{"compound": "Fe5Ni7", "space_group": "P4/mmm", "method": "r2SCAN+rVV10", "volume [Å³ per atom]": 10.9}
{"compound": "Al3Cr4Mg4S16Zn", "space_group": "P2/m", "system": "share: 50", "method": "HSE06 with 50% exact exchange", "band gap by HSE06 with 50% exact exchange [eV]": 0.00}
{"compound": "Cd2MgS3", "space_group": "Cmc2_1", "method": "DFT-HSE06", "theoretical least direct gap [eV]": 2.98}
{"compound": "BiNi2S", "space_group": "P-6m2", "method": "DFT-r2SCAN", "volume [Å³ per atom]": 16.3}
{"compound": "Cl6CsKPb2", "space_group": "Amm2", "method": "r2SCAN+rVV10", "volume [Å³ per atom]": 33.8}
{"compound": "AgErTe2", "space_group": "P-42_1m", "method": "r2SCAN+rVV10", "volume [Å³ per atom]": 28.6}
{"compound": "LiSrAgSiS4", "space_group": "I-4", "method": "DFT-r2SCAN", "magnetic moment [μB per atom]": 0.00}
{"compound": "Mg15NiS16 (100)", "space_group": "Im-3m", "method": "DFT-r2SCAN", "surface energy [J/m²]": 0.51}
{"compound": "B3Mn8Si2", "space_group": "Pmmn", "method": "DFT-r2SCAN", "density [g/cm³]": 6.23, "energy above competing phases [meV/atom]": 65, "cohesive energy [eV/atom]": 4.45, "states at Fermi level [per eV per atom]": 0.37}
{"compound": "antiperovskite Ce3AlN", "space_group": "Pm-3m", "system": "(111) surface", "method": "DFT-r2SCAN", "surface energy [J/m²]": 1.17}
{"compound": "CdCu4S7Si2", "space_group": "Cc", "method": "DFT-HSE06", "theoretical least direct gap [eV]": 2.60, "theoretical band gap with spin-orbit coupling [eV]": 2.59}
{"compound": "CaLaCrVO6", "space_group": "Pc", "method": "DFT-HSE06", "theoretical band gap [eV]": 2.76}
{"compound": "ErPdSi (021)", "space_group": "Pmmn", "method": "RPBE", "adsorption energy of H by RPBE [eV]": -0.49, "adsorption energy of S by RPBE [eV]": -2.376, "adsorption energy of H less that of S by RPBE [eV]": 1.89}
{"compound": "GeTe2", "space_group": "P-3m1", "system": "V(Te)⁰ center, Te-rich conditions", "method": "r2SCAN+rVV10", "formation energy [eV]": 0.43}
{"compound": "CaPd6Bi", "space_group": "P4/mmm", "system": "interstitial B", "method": "DFT-r2SCAN", "binding energy of one added B atom [eV]": 1.47, "volume that one added B atom takes up [Å³]": 8.7, "change of the cell's net moment with one B atom added [μB]": 0.00}
{"compound": "Al2LiPd (331)", "space_group": "Fm-3m", "method": "DFT-r2SCAN", "surface energy [J/m²]": 1.23}